DFT results

| Compound | Space group | Theory | Result |
|---|---|---|---|
| tetragonal BaSr$_{2}$CaSb$_{2}$O | I4mm | r²SCAN+rVV10 and r²SCAN | elastic constant (C11) 86.8 GPa; elastic constant (C12) 22.7 GPa; elastic constant (C13) 23.3 GPa; elastic constant (C33) 52.2 GPa; elastic constant (C44) 21.3 GPa; elastic constant (C66) 35.6 GPa |
| trigonal strontium niobium vanadium oxide SrNbVO$_{6}$ | P3 | r²SCAN | elastic constant (C15) 20.9 GPa |
| monoclinic magnesium zinc oxide MgZn$_{3}$O$_{4}$ | Cm | r²SCAN | elastic constant (C44) 42.6 GPa; elastic constant (C55) 46.6 GPa; elastic constant (C66) 41.6 GPa; elastic constant (C15) 2.3 GPa; elastic constant (C25) -5.6 GPa; elastic constant (C35) -3.8 GPa |
| monoclinic MgMnO(PO$_{4}$) | Cc | r²SCAN+U and HSE06 | elastic constant (C46) -6.5 GPa |
| orthorhombic LiGe$_{2}$N$_{3}$ | Cmc2$_{1}$ | r²SCAN | elastic constant (C11) 271 GPa; elastic constant (C12) 74.5 GPa; elastic constant (C13) 66.6 GPa; elastic constant (C22) 248 GPa; elastic constant (C23) 54.7 GPa; elastic constant (C33) 318 GPa |
| tetragonal hafnium iron platinum antimonide Hf$_{2}$FePtSb$_{2}$ | I-42d | r²SCAN | elastic constant (C11) 255 GPa; elastic constant (C12) 106 GPa; elastic constant (C13) 98.7 GPa; elastic constant (C33) 261 GPa; elastic constant (C44) 75.7 GPa; elastic constant (C66) 72.8 GPa |
| monoclinic TeSe$_{3}$O$_{9}$ | Cc | r²SCAN | elastic constant (C11) 45.1 GPa; elastic constant (C12) 6.0 GPa; elastic constant (C13) 21.5 GPa; elastic constant (C22) 34.0 GPa; elastic constant (C23) 11.8 GPa; elastic constant (C33) 55.6 GPa |
| monoclinic RbAu(IO$_{3}$)$_{4}$ | C2 | r²SCAN | elastic constant (C44) 14.1 GPa; elastic constant (C55) 21.1 GPa; elastic constant (C66) 13.4 GPa; elastic constant (C15) -1.1 GPa; elastic constant (C25) -5.2 GPa; elastic constant (C35) 8.0 GPa |